Simulation summary

chalcopyrite ZnSiP2 in I-42d by HSE06 with spin-orbit coupling where it matters → electron effective mass 0.35 m_e [measured: electron mass 0.4 m_e (single crystal)]
Bi3S4Cl in P2_1/m, No. 11, (101) surface plane by r2SCAN meta-GGA → surface energy 0.16 J/m2
Ti3ScY2Ba3N9 in C2/c, No. 15 by HSEsol → formation energy -1.60 eV/atom
Rb2ZnAlAs2Br in I-4m2 by r2SCAN meta-GGA → formation energy -1.01 eV/atom
GaGeSe in P6_3mc, No. 186 by HSE06 with spin-orbit coupling → excess of the least direct gap over the band gap by HSE06 with spin-orbit coupling 0.00 eV, narrowing of HSE06's band gap by spin-orbit coupling 0.11 eV
Ti5Mn6Ge7O30 in P-1, No. 2 by r²SCAN+U → theoretical band gap 2.19 eV
gallium rhodium oxide GaRh3O6 in Pc, No. 7, temperature: 900, bands: hse06, carriers: electrons, doping: 19 by strained cells' levels (r²SCAN, without spin-orbit coupling) → electrons' deformation potential 5.4 eV
WRe intermetallic in P4/nmm, No. 129, (110) surface plane by r2SCAN meta-GGA → surface energy 3.24 J/m2
La2O2Se in P-3m1, temperature: 300, grain: 50 by Boltzmann equation in PET-MAD, on a structure that the potential relaxed and DFT didn't → mean lattice thermal conductivity at 300 K by the Boltzmann equation in a learned potential 8.26 W/(m K), lattice thermal conductivity in its best direction at 300 K by the Boltzmann equation in a learned potential 8.76 W/(m K), lattice thermal conductivity in its worst direction at 300 K by the Boltzmann equation in a learned potential 7.27 W/(m K), ratio of the best direction's lattice thermal conductivity to the worst's at 300 K by the Boltzmann equation in a learned potential 1.21, mean lattice thermal conductivity with one isotope of each element at 300 K by the Boltzmann equation in a learned potential 8.40 W/(m K), mean width of the phonons, as a share of their frequency, at 300 K by the Boltzmann equation in a learned potential 1.82 %
Ti4Hf3Sc8ZnN16 in R3m, No. 160 by r2SCAN meta-GGA → width of the clear window above the lowest plasmon 0.00 eV, width of the hyperbolic range of photon energy 0.00 eV, chroma C* 13, lightness L* 43, redness a* 3, yellowness b* -12
ZrPtCd2 intermetallic in Fm-3m, No. 225 by HSE06 hybrid DFT → magnetic moment 0.00 μB/atom
PtGeS in P213 by r2SCAN meta-GGA → magnetic moment 0.00 μB/atom
GaIn2Mg3As3Se3 in Pmn2_1, No. 31 by HSE06 hybrid DFT → theoretical band gap 1.05 eV
magnesium mercury silicide Mg13HgSi7 in R3, No. 146 by HSE06 hybrid DFT → theoretical band gap 0.45 eV
MgAuGa intermetallic in P-62m, No. 189 by r²SCAN+rVV10 → formation energy -0.43 eV/atom
TiMoRe2 in R3m by r²SCAN, from the optical spectrum → plasma energy of the free electrons 3.36 eV
strontium calcium yttrium oxide Sr6CaY2O9 in P-31m, No. 162 by r²SCAN+rVV10 → magnetic moment 0.00 μB/atom
ordered Hg0.5Zn0.5BeTe2 in Pc, No. 7 by DD-r²SCANH with spin-orbit coupling → theoretical band gap 1.94 eV
lithium yttrium sulfide LiYS2 in R-3m, No. 166, (10-14) surface plane by r2SCAN meta-GGA → surface energy 0.52 J/m2
LiCaZn3Al4 intermetallic in P4/mmm, No. 123 by DFT (PBEsol) → theoretical band gap 0.00 eV
copper oxide CuO in P-1, No. 2, gap: own, wavelength: 589, thickness: 30 by r²SCAN+U → theoretical height of the onset of absorption above the band gap 0.24 eV, theoretical Kane energy of the transition across the least direct gap 0.00 eV, refractive index at 589 nm 3.92, birefringence at 589 nm 1.676 [measured: CuO (tenorite, C2/c): refractive index 2.63 (at 589 nm), size of the birefringence 0.54 (single crystal)]
RhBe8 intermetallic in I4/mmm, No. 139 by a learned potential, on a structure that the potential relaxed and DFT didn't → volume by a learned potential, on a structure that it relaxed and DFT didn't 8.63 Å³ per atom, formation energy by a learned potential, on a structure that it relaxed and DFT didn't -0.142 eV per atom, energy above rivals by a learned potential, on a structure that it relaxed and DFT didn't 108 meV per atom
manganese boride MnB4 in P4_2/nmc, No. 137, (101) surface plane by r2SCAN meta-GGA (remark: perhaps lowered by a distortion) → surface energy 1.13 J/m2
2H-ScCuO2 by r2SCAN meta-GGA → mean linear thermal expansion at 300 K in the full quasi-harmonic approximation by r2SCAN 3.9 10⁻⁶/K, share of the positive part of the expansion at 300 K that modes with a negative Grüneisen parameter cancel, by r2SCAN 32 %, ratio of the lattice thermal conductivity to the linear expansion at 300 K in r2SCAN 6.42 MW/m